crystal; system; functional; remark; result
non-crystalline HfO₂ carrying 6.7 OH per nm² of surface; "surface Hf atom (bonded to 6 O, and to I of the adsorbate; 3.1 Å below the adsorbate-free surface's top heavy atom) beside intact adsorbed SiI4, surface concentration Γ = 0.84 nm⁻²"; PBEsol ΔSCF on r²SCAN+rVV10 geometries; "its lab check passed, but had no case like this; one small patch, and a learned potential made the glass; at best metastable, as a reacted form is lower; less sure for a transition metal in a compound"; Hf 4f7/2 relative binding energy (substrate line set to zero) 0.35 eV
OH/H-terminated Ge(100)-(2×1) (one of each per dimer, all OH on the same side of the dimer row); "Hf atom (in Cl3Hf; bonded to 3 Cl, and to 2 O of the surface) of reacted HfCl4 (split into Cl3HHfO (with OH from the slab, on O) and Cl (on Ge)), surface concentration Γ = 0.78 nm⁻²"; HSE06 ΔSCF on r²SCAN+rVV10 geometries; "not checked against measurements; other products may be lower; less sure, as electrons probably drifted into a level that the hole pulls down; less sure for a transition metal in a compound"; hafnium 4f7/2 core-electron binding energy shift (ΔCEBE) from Hf bonded to 4 Cl in gaseous HfCl₄ -2.50 eV